MnScO3 (R3m); r2SCAN; ΔHf: -2.94 eV per atom
perovskite SrHfS3 (Pnma, orthorhombic); r²SCANh; ΔHf: -2.13 eV per atom
WS4 (P-1); r²SCAN+rVV10; ΔHf: -0.41 eV per atom
La2PtO5 (P21/c); r²SCAN+rVV10; ΔHf: -2.67 eV per atom
Cu2Mo2S5 (P21/c, monoclinic); r²SCAN+rVV10; ΔHf: -0.69 eV per atom
marcasite-type NiSe2 (Pnnm, orthorhombic); r2SCAN; ΔHf: -0.32 eV per atom [measured: NiSe2 (Pa-3): formation enthalpy = -26 kcal/mol (298 K)]
Fe3GaO4F4 (Pmc21); r²SCAN+U; ΔHf: -2.18 eV per atom
Ni2PtO4 (P2221); r²SCAN+U; ΔHf: -0.98 eV per atom
Fe17O24 (Pm, monoclinic); r²SCAN+U; ΔHf: -1.62 eV per atom
cubic BaBiO3 (Fm-3m, cubic); r2SCAN; ΔHf: -1.97 eV per atom
Ti4CO2 (R-3m, rhombohedral); r²SCAN+rVV10; ΔHf: -2.00 eV per atom
MnNiZn2Ge2 (P-4m2); r2SCAN; ΔHf: -0.12 eV per atom
Zn6TcO8 (Fm-3m, cubic); r2SCAN; ΔHf: -1.51 eV per atom
BaRh2Si2 (P21/c, monoclinic); r2SCAN; ΔHf: -0.96 eV per atom
La2ZnNiS5 (Cmc21, orthorhombic); r²SCAN+rVV10; ΔHf: -1.69 eV per atom
W3RhP2 (I-4m2); r²SCAN+rVV10; ΔHf: -0.39 eV per atom
MnN (P63/mmc, hexagonal); r²SCAN+rVV10; ΔHf: -0.43 eV per atom
Si2Sb2Te (P21/m, monoclinic); r²SCAN+rVV10; ΔHf: 0.02 eV per atom
BeB2C2 (P63/mmc, hexagonal); r2SCAN; ΔHf: -0.12 eV per atom
ErHfZnSi2 (C2/m, monoclinic); r2SCAN; ΔHf: -0.71 eV per atom
Sr5P2O2 (Pnma, orthorhombic); r2SCAN; ΔHf: -2.01 eV per atom
BiCuTiO4 (Cc, monoclinic); r²SCAN+rVV10; ΔHf: -2.04 eV per atom
Ti4VN4 (I4/m, tetragonal), NM calculation; r2SCAN; ΔHf: -1.72 eV per atom
Co2O(PO4) (C2/c); HSE06; ΔHf: -1.86 eV per atom
VMoF8 (P-1); r²SCAN+U+rVV10; ΔHf: -2.81 eV per atom
Bi4TeS5 (P21/m, monoclinic); r²SCAN+rVV10; ΔHf: -0.41 eV per atom
W2Be2C3 (P63/mmc, hexagonal); r2SCAN; ΔHf: -0.21 eV per atom
Ir2SiO7 (P1); r²SCAN+rVV10; ΔHf: -1.45 eV per atom
Cu2TaO4 (P-1, triclinic); r2SCAN; ΔHf: -1.83 eV per atom
CoVWN4 (P-4m2, tetragonal); r2SCAN; ΔHf: -0.45 eV per atom
Cs5KAsI3 (P21/m); r2SCAN; ΔHf: -1.23 eV per atom
HoMnPS (Cmc21, orthorhombic); r²SCAN+rVV10; ΔHf: -1.48 eV per atom